## C54 Si₂Ti in Fddd, P = 9 GPa
DFT (PBE) results
density of states within about 0.2 eV of the Fermi level: 0.351 states/eV per atom

## NbNiSi in F-43m, -2.25% biaxial strain in the (111) plane
DFT-LDA results
density of states within about 0.2 eV of the Fermi level: 0.880 states/eV per atom
mean Fermi velocity: 3.229 10⁵ m/s
energy relative to the unstrained cell: 15.06 meV/atom
mean in-plane stress, positive in tension: -7.253 GPa

## Sc₄SeTe₂ in R3̄m, (0001) in-plane biaxial strain of -3%
DFT (PBEsol) results
density of states within about 0.2 eV of the Fermi level: 0.928 states/eV per atom
energy relative to the unstrained cell: 13.23 meV/atom
mean in-plane stress, positive in tension: -3.174 GPa

## AlBP2 in P-3m1, at 0.5 GPa
r2SCAN+D4 results
density of states within about 0.2 eV of the Fermi level: 0.284 states/eV per atom

## CSi₅ in I4̄m2, [100], [001] shear strain component = +1.5%
DFT (PBEsol) results
density of states within about 0.2 eV of the Fermi level: 0.066 states/eV per atom
energy relative to the unstrained cell: 0.984 meV/atom
shear stress: 1.290 GPa

## Co5Ni2Cu in P3m1, on the lattice of Co5Ag2Cu
DFT (r2SCAN) results
density of states within about 0.2 eV of the Fermi level: 0.802 states/eV per atom
spin polarisation near the Fermi level: -64.94 %
largest spin moment on one atom: 2.059 μB

## Co₅Ir₂Ni in C2/m
DFT (PBEsol) results
density of states within about 0.2 eV of the Fermi level: 1.268 states/eV per atom
spin polarisation near the Fermi level: -29.32 %
largest spin moment on one atom: 1.760 μB

## Li2ZrMoO4 in P-6m2, -3% biaxial strain in the (0001) plane
DFT (PBEsol) results
density of states within about 0.2 eV of the Fermi level: 0.559 states/eV per atom
energy relative to the unstrained cell: 20.04 meV/atom

## CN₃Ti₄ in Pm3̄m, +0.5% strain applied along the [110] axis
DFT (PBEsol) results
density of states within about 0.2 eV of the Fermi level: 0.362 states/eV per atom
energy relative to the unstrained cell: 0.333 meV/atom
uniaxial stress, positive in tension: 2.356 GPa

## CSi in P6̄m2
GFN1-xTB (tight binding) results
density of states within about 0.2 eV of the Fermi level: 0.404 states/eV per atom
mean Fermi velocity: 5.701 10⁵ m/s
energy relative to the P3m1 structure: 1355 meV/atom

## PbSi₃Sn₆ in Cm, -3% strain applied along the [100] axis
DFT (PBE) results
density of states within about 0.2 eV of the Fermi level: 0.039 states/eV per atom

## ReSeTe in P-6m2
DFT (PBEsol) results
density of states within about 0.2 eV of the Fermi level: 0.967 states/eV per atom
largest spin moment on one atom: 0.000 μB
spin polarisation near the Fermi level: 10.74 %

## CSi₃ in R3m
DFT-LDA results
density of states within about 0.2 eV of the Fermi level: 0.190 states/eV per atom
mean Fermi velocity: 7.358 10⁵ m/s

## NbTaW in Amm2
DFT (PBEsol) results
density of states within about 0.2 eV of the Fermi level: 0.938 states/eV per atom

## AlB₂Hf₂ in Cmmm
DFT (r2SCAN) results
density of states within about 0.2 eV of the Fermi level: 0.271 states/eV per atom

## MoN₂Ru in R3̄m
DFT (r2SCAN) results
density of states within about 0.2 eV of the Fermi level: 0.725 states/eV per atom
mean Fermi velocity: 4.419 10⁵ m/s

## Al₃Ni in R3̄m, +1.5% (0001) biaxial strain, out-of-plane dimension fixed
DFT (PBEsol) results
density of states within about 0.2 eV of the Fermi level: 0.323 states/eV per atom
energy relative to the unstrained cell: 4.396 meV/atom
mean in-plane stress, positive in tension: 3.217 GPa

## AuGeNi₂ in Fm3̄m
SCAN results
density of states within about 0.2 eV of the Fermi level: 0.532 states/eV per atom
mean Fermi velocity: 6.409 10⁵ m/s

## hcp Hf in P6₃/mmc
DFT (r2SCAN) results
density of states within about 0.2 eV of the Fermi level: 0.664 states/eV per atom
mean Fermi velocity: 4.611 10⁵ m/s

## CoPtAl2 in Fm-3m, on the lattice of CoNiAl2
DFT (PBEsol) results
density of states within about 0.2 eV of the Fermi level: 0.438 states/eV per atom
mean Fermi velocity: 4.945 10⁵ m/s
spin polarisation near the Fermi level: -14.19 %
largest spin moment on one atom: 0.767 μB

## LaCo2Ge2 in I4/mmm
SCAN results
density of states within about 0.2 eV of the Fermi level: 0.610 states/eV per atom

## ZnGa2As2 in Cmmm, on the lattice of MgGa2As2
DFT-LDA results
remark: doubtful: the k-mesh, or the interpolation on it, may be too coarse
density of states within about 0.2 eV of the Fermi level: 0.433 states/eV per atom

## NbPtS2Se2 in P3m1
DFT-LDA results
density of states within about 0.2 eV of the Fermi level: 0.516 states/eV per atom

## CoSb₂ in Pnnm
DFT (PBE) results
density of states within about 0.2 eV of the Fermi level: 0.362 states/eV per atom

## Ca₂FeNbO₆ in P4/mmm
DFT (PBEsol) results
density of states within about 0.2 eV of the Fermi level: 0.291 states/eV per atom
spin polarisation near the Fermi level: -56.14 %

## HfSi₄Ti in F222
LDA (VWN) results
density of states within about 0.2 eV of the Fermi level: 0.356 states/eV per atom

## NbZrO4 in P-4m2, -1% biaxial strain in the (110) plane
LAK results
density of states within about 0.2 eV of the Fermi level: 0.658 states/eV per atom

## AlCZr₂ MAX phase
DFT (r2SCAN) results
density of states within about 0.2 eV of the Fermi level: 0.305 states/eV per atom
shear modulus (Hill average): 98.59 GPa
Young's modulus (Hill average): 236.4 GPa
elastic constant C11: 274.0 GPa
elastic constant C12: 65.35 GPa
elastic constant C13: 65.55 GPa

## AuInN₂ in R3̄m
DFT (PBEsol) results
density of states within about 0.2 eV of the Fermi level: 0.570 states/eV per atom
mean Fermi velocity: 5.086 10⁵ m/s

## CGe₂Si₂Sn in Imm2
DFT (PBEsol) results
density of states within about 0.2 eV of the Fermi level: 0.244 states/eV per atom

## Ag₃C₃Ga₂In in P6̄2m
DFT (PBEsol) results
remark: doubtful
density of states within about 0.2 eV of the Fermi level: 0.124 states/eV per atom

## HfN₃TiZr in P3m1, +1% strain applied along the [0001] axis
DFT (PBEsol) results
density of states within about 0.2 eV of the Fermi level: 0.341 states/eV per atom
energy relative to the unstrained cell: 1.066 meV/atom
uniaxial stress, positive in tension: 3.269 GPa